DFT results

According to LC-ωPBE-D3(BJ)/SMD//B3LYP-D4 with no outer waters, the aqueous conversion of [Pb(C3H2O4)(H2O)3] (distorted seesaw, singlet, ligand bound by 1 carboxyl O) to [Pb(C3H2O4)(H2O)] (trigonal pyramidal, singlet, ligand bound by 2 carboxyl O) (balanced by liquid water; ligand, in any protonation state: malonate) (remark: not checked against measurements) has a change in standard Gibbs free energy at 25 °C of -21.4 kJ/mol.
According to LAK on r²SCAN geometries, an In atom (bonded to 4 O and 1 H; to 5 O without the defect; 1.89 Å from the defect) at an O vacancy holding one H (charge +1; as H on metal; the missing O was bonded to 2 In, 1 Ga and 1 Zn; nearest metals In at 2.0 Å, Zn at 2.1 Å, Ga at 2.2 Å, In at 2.8 Å and Zn at 3.2 Å) in amorphous InGaZnO4 (a-InGaZnO4) (remark: such values missed their lab check, which had only other elements; a learned potential made the glass) has a ¹¹⁵In quadrupole coupling C_Q (eQV_zz/h) of -123 MHz.
According to r²SCAN-D4/SMD//B3LYP-D4, aqueous-phase scission of the silicon–tin bond in SiH2(OH)-SnH3 (a molecular model for SiGeSn) by the F⁻ ion (direct mechanism with no adduct intermediate, 3 additional explicit waters, etchant concentration 1 mol/L) (remark: this method missed its lab check; a lower path may exist) has an overall free-energy barrier ΔG‡ (25 °C, largest climb from the reactants or any earlier minimum) of 42.6 kJ/mol and a base-10 logarithm of the per-bond Eyring rate in s⁻¹ at 25 °C and an etchant concentration of 1 mol L⁻¹ of 5.3.
According to scalar-relativistic r²SCAN, an isolated pair of neutral Fe and W atoms (lowest electronic state found) has an E_HOMO at R = 1.3 Å of -3.64 eV, an E_HOMO at R = 1.4 Å of -3.69 eV, an E_HOMO at R = 1.5 Å of -3.75 eV, an E_HOMO at R = 1.6 Å of -3.82 eV, an E_HOMO at R = 1.8 Å of -3.87 eV and an E_HOMO at R = 2 Å of -3.86 eV.